Calculations on the dissociation of gaseous HOCH₂CH₂OH into CH₂CH₂OH and OH (parent molecule: ethylene glycol) with CCSD(T)//ωB97X-D3(BJ) (remark: not checked against measurements) yield a bond dissociation energy D_0 of 4.04 eV.
With rev-vdW-DF2, we obtain for CH3CH(CH3)N adsorbed on Al/Ni-terminated NiAl(110) a net charge of the adsorbed species by Bader analysis of -1.33 e, a ΔΦ upon adsorption (1 adsorbate per 0.94 nm²) of -0.50 eV and a maximum harmonic vibrational wavenumber of the adsorbate of 3010 cm^-1.
Calculations on antisite disorder in VSi2 (space group P6222) (long-range order parameter 0.50, where 1 is ordered and 0 random) with DFT-PBEsol (remark: the lattice partly rebuilt itself on relaxing; a cell changed shape, which a film might not allow) yield a density of 4.52 g/cm^3 and a volume change relative to the perfect crystal with the same number of lattice sites (uncertainty at least 0.5 percentage points) of 5.3 %.
Calculations on zinc- and titanium-codoped wurtzite AlN, with 8.33% and 8.33% of cation sites occupied, respectively ((0001) film at +2% biaxial strain, one quasi-random Al40Zn4Ti4N48 cell, single domain) with DFT (r2SCAN) (remark: not checked against measurements) yield a piezoelectric tensor component e33 of 2.17 C m⁻², a piezoelectric tensor component e31 of -0.43 C m⁻², a piezoelectric tensor component e15 of -0.12 C m⁻² and an e31,f of -1.29 C m⁻².
With scalar-relativistic PBE0, we obtain for the Al–Xe pair (neutral atoms, isolated) (lowest electronic state found, classical scattering by the repulsive part of the potential, by centre-of-mass energy) (remark: not checked against measurements) a transport cross section at 100 eV of 4.48 Å², a transport cross section at 300 eV of 2.49 Å², a transport cross section at 1000 eV of 1.24 Å² and a transport cross section at 3000 eV of 0.581 Å².
With a mean-field microkinetic model on RPBE//rev-vdW-DF2 (worse than guessing on published processes), we obtain for thermal ALD of RuSi on Ru/Si-terminated CsCl-type RuSi(110) from [RuCl2(CO)3]2, then Si3H8 (doses: 10 Pa for 2 s then 100 Pa for 10 s, with 5 s purges) (remark: this model missed its lab check; growth from the precursor alone may be false; the model has no sink for the precursor's carbon, so any that stays limits growth; some by-products' volatility is assumed; unlimited, CVD-like growth from an endless supply of gas, off the film's composition; the amount may depend on the film's assumed reach) a net GPC (Ru, 400 °C) of 33 atoms/nm² and a net GPC (Si, 400 °C) of 49 atoms/nm².
Calculations on interstitial F at the 90° Shockley partial in Ge (space group Fd-3m) (Burgers vector 1/6⟨112⟩, line along ⟨110⟩, glide plane (111), core structure: glide set, with the double-period reconstruction, one defect per 16.1 Å of line) with DFT (r2SCAN) yield a d_min(F–X) in bulk, X = any neighboring atom, charge state -1 of 2.42 Å and a net charge on the fluorine atom from Löwdin population analysis, for the bulk defect with total charge -1 of -0.58 e.
With B2GP-PLYP-D3(BJ)//ωB97X-D3(BJ), we obtain for the gas-phase dissociative electron attachment e⁻ + BMe2(OMe) → BMe(OMe)⁻ + CH3 (remark: not checked against measurements) a 0 K thermochemical limit for the reaction of 4.19 eV.
Calculations on the gas-phase reaction ZnH(OEt) → ZnH + OEt with PBE0-D3(BJ) (remark: not checked against measurements) yield a ΔH_diss(298 K) of the bond of 341.9 kJ mol⁻¹ and a ΔS(298 K, 1 bar) for the reaction of 153 J/(mol K).
Calculations on gaseous Co(iPr-amd)3 (iPr-amd: N,N'-diisopropylacetamidinato) with PBE0-D3(BJ) yield a shortest Co-N distance, centre to ligand of 1.933 Å, a longest Co–N distance from central atom to ligand of 1.992 Å, an intrinsic atomic orbital charge on the central Co of 1.17 e and a Bader charge of the central Co atom of 1.34 e.
Calculations on a C atom (bonded to 3 H and In, and to Al of the surface; one of 2 alike) of intact adsorbed InMe3 on bare (10-10) face of AlN (coverage 1.08 per nm²) with PBEsol ΔSCF on r2SCAN+rVV10 geometries (remark: not checked against measurements; partly dissociated, with a bond stretched by over 18%; at best metastable, as a reacted form is lower) yield a shift in carbon 1s binding energy from that of carbon bonded to 3 H and In in trimethylindium vapour of -0.75 eV.
Calculations on the etch step (*Si)3SiH + I(g) → (*Si)3Si• + HI(g) (I• taking H) on Si(111), with one H on each top Si atom (1.15 nm² cell) with HSE06-D3(BJ)//r2SCAN+rVV10 (remark: not checked against measurements; without the halogen atom's spin-orbit coupling) yield a reactant adsorption energy (negative if bound) of -0.54 eV and a ΔE (separated reactants → separated products) of 0.04 eV.
With DFT (r2SCAN), we obtain for an O atom (bonded to 2 Ga and 1 Zn at 1.85 to 2.01 Å) in gallium zinc oxide (amorphous, 1 Ga per 2 Zn) (defect-free, quenched sample 2) (remark: such values missed their lab check; a learned potential made the glass) a ¹⁷O quadrupolar coupling constant C_Q of 4.95 MHz and a quadrupolar asymmetry of 0.54.
With DFT (r2SCAN), we obtain for a Zn atom (bonded to 4 O; 2.78 Å from the defect) at interstitial H (charge +1; as a hydroxyl; nearest metals In at 2.7 Å, Zn at 2.8 Å, In at 2.8 Å, In at 3.1 Å and In at 3.1 Å) in a-InGaZnO₄ cooled at a rate of 270 × 10¹² K/s (remark: such values missed their lab check; a learned potential made the glass; includes a lasting rearrangement of the glass) an electric quadrupole interaction constant C_Q(⁶⁷Zn) of 24.9 MHz and a quadrupolar asymmetry of 0.73.
Calculations on 1T-PtSe₂ monolayer, free-standing, with adjacent upper-face and lower-face Se vacancies at minimum separation and one Ni atom (at the transition state for passing through) with r2SCAN+rVV10 yield a distance from the sheet's mid-plane of 1.38 Å, an atoms-in-molecules (AIM) charge on Ni of 0.34 e, a local magnetic moment on the Ni atom from Hirshfeld partitioning of 0.43 μB, a total spin moment M_tot of 0 μB, a nearest-neighbor Ni–Pt distance of 2.41 Å and a nearest-neighbor Ni–Se distance of 2.44 Å.
With optB88-vdW//rev-vdW-DF2, we obtain for Mo(110) with adsorbed CH₃CCCCH (remark: the same calculation in rev-vdW-DF2 missed its lab check) an E_ads (negative if bound) of -5.33 eV and a reaction energy of formation from gaseous CH₄ and gaseous H₂ of 3.68 eV.